Calculations on the (100) surface of Ag3LiCl4 (space group No. 121) (14.5 Å thick film) with DFT-PBEsol yield a surface energy of 0.24 J/m2.
With DFT-HSE06, we obtain for the (110) surface of ScAu (space group Pm-3m) (14.2 Å film) a density of states within about 0.2 eV of the Fermi level of 0.636 states/eV per atom.
With DFT-r2SCAN, we obtain for CuAuMg4 (space group No. 97) a lattice constant a of 6.485 Å and a lattice constant c of 5.381 Å.
With DFT-HSE06, we obtain for a neutral Zn antisite on the Cd site in Zn3Cd2SSe4 (space group No. 5) (40-site supercell) a mean outward shift of the defect site's first shell of neighbours of -0.148 Å and a largest shift of a host atom of 0.156 Å.
Calculations on PtCo4Mn3 (space group No. 99) with DFT-PBEsol (remark: doubtful) yield a lattice constant a of 3.530 Å and a lattice constant c of 7.072 Å.
Calculations on the (010) surface of CdTlBr3 (space group No. 62) (6.1 Å thick film) with DFT-r2SCAN yield an ionization potential of 7.10 eV.
Calculations on HgCs (space group No. 2) with HSE12s+SOC yield a theoretical band gap of 0.00 eV.
With DFT-PBEsol, we obtain for the (100) surface of Ti5Te (space group No. 65) (8.1 Å thick film) a work function of 3.97 eV.